According to r2SCAN+U, a neutral O vacancy in TiO [P-62m] (O-rich) has a defect formation energy of 6.06 eV.

At the HSE06 level, the O self-interstitial (O(i)) in 3R-silver gallium oxide shows a zero phonon line (electron capture at charge +1) of 1.62 eV, a relaxation energy (electron capture at charge +1) of 0.38 eV, an emission peak if radiative (electron capture at charge +1) of 1.24 eV and an emission width at 300 K (electron capture at charge +1) of 0.38 eV.

At the r2SCAN level, a (011)-oriented surface of zinkosite (zinc sulfate) (terminated by half a layer of ZnO2, with O beneath) shows an outer atoms move out from slab middle (Zn) of -0.81 Å and an outer atoms move out from slab middle (O) of 0.06 Å.

At the r2SCAN level, a randomly substituted solid solution of SnxIr1−xO2 (x = 0.25) [P42/mnm] (remark: Its Ir was calculated without spin, though such an ion may have a moment. In our three tests the state with spin was the lower, so these values may be a wrong state's) shows a mixing energy of 42.1 meV/atom, an interaction parameter of 0.674 eV per shared site, a density of 10.36 g/cm³ and a volume above Vegard's law of 0.3 %.

At the r2SCAN level, the orthorhombic BaBi2O6(111) surface [Fddd] (O-terminated, with Ba beneath) shows a theoretical gap at face of 1.37 eV.

According to r2SCAN, the monoclinic AsP3Si2Zn2(100) surface [C2] (terminated by half a layer of P, with ZnSi beneath, from the bulk band edges) has an electron affinity of 4.32 eV.

According to r2SCAN, the orthorhombic MnS4Y2(010) surface [Cmc21] (S-terminated, with S and Y beneath, from the bulk band edges) has an electron affinity of 4.69 eV.

At the r2SCAN level, a self-trapped hole in Li4P2S6 [P-3m1] shows a trapping energy of 0.03 eV, a level above valence band of 0.57 eV and a distortion energy of 0.54 eV.